Calculated properties

1. atomic H adsorbed on Al/Sc-terminated Al3Sc(111) precovered with 6.0 I per nm², 1.16 nm² cell: rev-vdW-DF2 net Bader charge on the adsorbate -0.84 e, work function change on adsorption 0.01 eV, highest harmonic wavenumber of the adsorbate 1177 cm-1
2. alpha-TeO2 (space group P41212), Ir on Te's site: HSE06 hybrid DFT (remark: spin-orbit coupling matters here, and is left out; less sure for a partly filled d or f shell; an unsure finite-size correction; the carriers may be the host's own; a charge may not be stable; the host's gap may be too narrow) transition level above valence band (-3/-5) 3.46 eV, transition level below conduction band (-3/-5) 0.74 eV
3. MoH2Cp2 adsorbed on Mo(321) precovered with 10.8 NH per nm², lateral cell area: 1.67 nm²: RPBE//rev-vdW-DF2 (remark: the same calculation in rev-vdW-DF2 missed its lab check on clean surfaces; a pose with a barely broken bond is lower; an adsorbed state may be short-lived; an adsorbate's ring lies on the surface, and has nearly left its metal; it may split as it lands; it binds differently on the clean surface) change in adsorption energy from the clean surface (positive if weaker) 2.39 eV
4. monoclinic hafnium oxide (space group P2$_{1}$/c), defect pair of hafnium-site scandium and hafnium-site tin, charge 0, spin 1/2, about C1 symmetry, nucleus: O with 3 Hf at 2.03 to 2.16 Å, 2.78 Å from the atom with the most spin: HSE06 hybrid DFT net p spin on the atom (in its PAW sphere) 0.043 electrons
5. tetragonal SrTiO3 (space group I4/mcm), Al on Ti's site, net spin 1 μB at charge 0 and 0 μB at charge -1: HSE06 + one-dimensional multiphonon theory (remark: one charge is never the lowest (negative U); depends on the cell's size; may include a distortion of the host itself; from an extrapolated curve; other routes probably dominate; such values missed their lab check badly, and real capture can be far faster) direct multiphonon capture cross-section at 300 K (hole capture at charge -1) 1.1e-15 cm², direct multiphonon capture cross-section at 150 K (hole capture at charge -1) 4.2e-16 cm², direct multiphonon capture cross-section at 450 K (hole capture at charge -1) 2e-15 cm², direct multiphonon capture coefficient at 300 K (hole capture at charge -1) 7.5e-09 cm³/s, activation energy of the capture cross-section near 300 K (hole capture at charge -1) 0.04 eV
6. amorphous mixed oxide of indium, gallium and zinc in the atomic proportions 2:3:1, In atom (bonded to 5 O at 2.07 to 2.17 Å) (the lower in coupling of 2 such), pristine, quenched model 5: LAK on r2SCAN geometries (remark: such values missed their lab check, which had only other elements; a learned potential made the glass; the sign means little, as η is near 1) quadrupole coupling C_Q of ¹¹⁵In -145 MHz
7. amorphous InGaO_x (In/Ga = 2/1), O atom (bonded to 2 In and 1 Ga at 1.89 to 2.04 Å), pristine, quenched model 6: LAK on r2SCAN geometries (remark: such values missed their lab check; a learned potential made the glass) quadrupole coupling C_Q of ¹⁷O 5.31 MHz
8. amorphous mixed oxide of indium, gallium and zinc in the atomic proportions 2:1:3, In atom (with a share of the trapped electrons; neighbours O at 2.13, 2.36, 2.37 and 2.41 Å; nearest metal Zn at 3.17 Å; 2.02 Å from the defect) at an O vacancy (charge 0; the missing O was bonded to 2 In and 1 Zn; nearest metals In at 2.0 Å, Zn at 2.3 Å, In at 2.6 Å, Zn at 2.6 Å and In at 3.0 Å): r2SCAN meta-GGA (remark: such values missed their lab check, which had only other elements; a learned potential made the glass; it may ionize in a larger cell) quadrupole coupling C_Q of ¹¹⁵In -233 MHz, field-gradient asymmetry η 0.33